| crystal | space group | case | functional | remark | result |
|---|---|---|---|---|---|
| silver mercury gallium telluride (AgHg2GaTe4) | #121 | -0.75% (001) biaxial strain | DFT (PBEsol) | - | energy relative to the unstrained cell 0.505 meV/atom; mean in-plane stress, positive in tension -0.330 GPa |
| tin sulfide (SnS2) | #166 | uniaxial strain ε = +1.2% along [1-100] | rev-vdW-DF2 | - | energy relative to the unstrained cell 1.058 meV/atom; uniaxial stress, positive in tension 1.266 GPa |
| barium gallium niobium oxide (Ba2GaNbO6) | #123 | uniaxial strain ε = -2.4% along [100] | DFT-LDA | - | energy relative to the unstrained cell 6.956 meV/atom; uniaxial stress, positive in tension -7.334 GPa |
| Sr-Pt-Au-Ga compound Sr2PtAuGa12 | #139 | +2% (100) biaxial strain | PET-OMat-S (machine-learned potential) | - | energy relative to the unstrained cell 3.821 meV/atom; mean in-plane stress, positive in tension 1.519 GPa |
| In5P2Bi2Sb | C2 | -0.75% biaxial strain in the (001) plane | DFT (PBEsol) | - | energy relative to the unstrained cell 1.083 meV/atom; mean in-plane stress, positive in tension -0.591 GPa |
| Zr3TiSe8 | Cmmm | +3% uniaxial strain along [010], other dimensions held | SOGGA | - | energy relative to the unstrained cell 10.10 meV/atom; uniaxial stress, positive in tension 4.282 GPa |
| Hg4SrAs2 | R-3m | -2.4% uniaxial strain along [11-20] | DFT (PBEsol) | doubtful | energy relative to the unstrained cell 1.203 meV/atom |
| Chevrel-phase Mo3Te4 | - | uniaxial strain ε = +1% along [0001] | DFT (PBEsol) | - | energy relative to the unstrained cell 0.247 meV/atom; uniaxial stress, positive in tension 0.347 GPa |
| In5GaAl2N2P6 | Cm | +1% uniaxial strain along [001] | DFT (PBEsol) | - | energy relative to the unstrained cell 0.661 meV/atom; uniaxial stress, positive in tension 1.062 GPa |
| La-Zn-Pb compound La5ZnPb3 | #193 | biaxially strained by +1.6% in the (0001) plane, cell otherwise fixed | PET-OMAD-S (machine-learned potential) | - | energy relative to the unstrained cell 5.492 meV/atom; mean in-plane stress, positive in tension 1.737 GPa |
| Mn2AgAl3 | P4/mmm | -3% uniaxial strain along [001] | PET-OMat-S (machine-learned potential) | - | energy relative to the unstrained cell 3.374 meV/atom; uniaxial stress, positive in tension -1.797 GPa |
| Cd2Al2Se3Te2 | P-3m1 | +1.5% biaxial strain in the (0001) plane | rev-vdW-DF2 | - | energy relative to the unstrained cell 3.237 meV/atom; mean in-plane stress, positive in tension 1.311 GPa |